First-principles data

When TaW2B2 (space group P4/mbm) is calculated with r²SCAN, the mean atomic volume is 12 A^3/atom.

We ran r2SCAN+rVV10 on FeAgSe2 (space group P-4m2) and found that its largest atom-resolved magnetic moment is 3.45 Bohr magnetons, its net magnetization is 0.00 T and its energy advantage of parallel spin alignment over the best alternative arrangement is -391 meV per magnetic atom.

We ran r²SCAN on lead zinc tungstate (space group R3) and found that its highest Γ-point phonon frequency without LO–TO splitting is 815 cm⁻¹, its position of the strongest Raman peak between 120 and 400 cm⁻¹ is 383 cm⁻¹, its scattering efficiency S of the strongest band at Raman shifts from 120 to 400 cm⁻¹ is 421.5 10⁻⁹ per cm and steradian, its differential Raman cross-section per unit volume summed over all non-LO lines between 120 and 400 cm⁻¹ is 1337.3 10⁻⁹ per cm and steradian and its integrated intensity of the strongest Raman peak between 120 and 400 cm⁻¹ relative to the whole spectrum is 10 %.

When LaCaNaH6 (space group P-6) is calculated with r2SCAN+rVV10, the ΔE_f is -0.6 eV atom⁻¹.

When AuLi3Na2O4 (space group C2/m) is calculated with r2SCAN+rVV10, the mean atomic volume is 12 A^3/atom.

When HfK2S2F2 (space group C2/m) is calculated with HSE, the computed direct band gap is 2.98 eV.

We ran HSE on Sr2CuAsS (space group P63/mmc) and found that its mean atomic volume is 25 A^3/atom.

We ran r²SCAN on cubic perovskite cesium zinc trifluoride (remark: without LO-TO splitting) and found that its ω_max(Γ) is 297 cm⁻¹.